Simulation summary

[DFT-r2SCAN] Ag₄HfSc₅ [#123]: density = 6.739 g/cm3, nearest-neighbor distance averaged over all atoms = 2.973 Å, a = 3.345 Å, lattice parameter c = 18.38 Å, average distance from the Ag site to its 8 nearest neighbors = 2.953 Å
[DFT-r2SCAN] NaKRbAs [#186] (remark: without LO-TO splitting): highest phonon wavenumber at q = 0 (without LO–TO splitting) = 159 1/cm
[DFT (LDA)] Ag2CdGeS2Se2 [Fmm2] (remark: doubtful: it includes the strain energy of another functional's geometry): E_form = -0.3 eV atom⁻¹
[DFT-r2SCAN] Al₃GeN [#221], under 12 GPa: a = 3.972 Å, density = 4.442 g/cm3, nearest-neighbor distance averaged over all atoms = 2.150 Å, average distance from the Al site to its 2 nearest neighbors = 1.986 Å
[DFT-PBEsol] V₃Ta₃N₁₀ [#38], (001) biaxial strain, ε = +1%: calculated min. direct gap = 0.564 eV
[AM05] Ni₅Fe [#123], (001) biaxial strain, ε = +3%: average DOS within approximately ±0.2 eV of the Fermi level = 1.356 states/eV per atom, spin polarization near the Fermi level = -74.35 %, largest atomic spin magnetic moment = 2.605 Bohr magnetons
[r²SCAN+D3(BJ)] CAl₄I₆O [#160]: mh* (harmonic average over directions) = 0.888 m_0
[DFT-r2SCAN] BiNaKFr [#164] (remark: doubtful: the gap is so narrow that the bands may be inverted): mh* (harmonic average over directions) = 0.716 m_0
[PET-OMat-S (machine-learned potential)] CoIr₉Ru₂ [#123], (001) biaxial strain, ε = +1.2%: energy relative to the unstrained structure = 6.683 meV per atom, half-trace of the in-plane stress tensor (compression negative) = 6.182 GPa
[DFT-PBEsol] BiLiCa [#194] (remark: without LO-TO splitting): highest phonon wavenumber at q = 0 (without LO–TO splitting) = 379 1/cm
[DFT-r2SCAN] ZnAu₅ [#189], uniaxially strained by -1% along [0001]: average DOS within approximately ±0.2 eV of the Fermi level = 0.261 states/eV per atom, energy relative to the unstrained structure = 0.419 meV per atom, uniaxial stress (tension positive) = -0.498 GPa
[DFT-PBEsol] Rb2NiCl5 [I4mm]: mean atomic volume = 28 Å^3/atom
[DFT-HSE06] Mn₂PbCl₆ [#162], uniaxially strained by -2% along [0001] (remark: doubtful: the k-points may have missed a band edge, or a crossing of bands): calculated E_gap = 4.3 eV
[EV93] LiCs₂NF₆ [#225], under 3 GPa: conduction-band effective mass = 1.99 m_0
[DFT-r2SCAN] antiperovskite Sr₃GeO [#62], under 4 GPa: median of the energy distribution of optical transitions = 2.577 eV
[AM05] Au₂PtLa [#15]: average DOS within approximately ±0.2 eV of the Fermi level = 0.422 states/eV per atom
[DFT-PBEsol] SnDyO [#129] (remark: not the ground state): E_form = -2.2 eV atom⁻¹
[vdW-DF2] MgPb₅SeTe₅ [#156] (remark: doubtful: it includes the strain energy of another functional's geometry): E_form = -0.5 eV atom⁻¹
[DFT-PBEsol] Pd₃Se [#63]: mean atomic volume = 16 Å^3/atom
[PBEsol+SOC] CoCaSb₂ [#129], under 6 GPa: net spin moment = 0.1 μ_B/atom
[DFT-PBEsol] Be₂Cd₃S₃Te₂ [#119] (remark: without LO-TO splitting): highest phonon wavenumber at q = 0 (without LO–TO splitting) = 489 1/cm
[HSE06+D3] Ga₂InTeSe₂ [#156], under 1.5 GPa: mean atomic volume = 27 Å^3/atom
[DFT-PBEsol] LiAg₃La₄ [#25] (remark: doubtful: it relaxed to a cell whose proportions differ from the given one's by over 8%): E_form = -0.1 eV atom⁻¹
[HSE06+BSE] CsAuS [Cmcm]: Eb (lowest direct exciton) = 0.565 eV
[DFT-r2SCAN] In₂Au₄Ba₃ [#12], uniaxially strained by -0.8% along [010]: average DOS within approximately ±0.2 eV of the Fermi level = 0.608 states/eV per atom, energy relative to the unstrained structure = 0.166 meV per atom, uniaxial stress (tension positive) = -0.205 GPa
[mBEEF] Cr₃TaS₈ [#166], FM configuration: mean atomic volume = 19 Å^3/atom
[v2-sregTM] PdCu4 [P42/m], +2.4% biaxial strain in the (001) plane: average DOS within approximately ±0.4 eV of the Fermi level = 0.308 states/eV per atom
[DFT-HSE06] PtLa₄O₈ [#65]: conduction-band effective mass = 0.52 m_0
[DFT-PBEsol] Pd₆FeSb [#123]: net spin moment = 0.6 μ_B/atom
[r²SCAN+rVV10] Mo₃NbTa₂ [#166]: E_form = 0.0 eV atom⁻¹
[DFT-PBEsol] GaAlFe₆B [#174], NM calculation: average DOS within approximately ±0.2 eV of the Fermi level = 1.783 states/eV per atom, energy difference E − E(FM start) = 250.7 meV per Fe atom
[HSE06+D3] thiourea (CH₄N₂S) [#62]: lowest zone-center optical phonon frequency (negative if imaginary) = -41.61 1/cm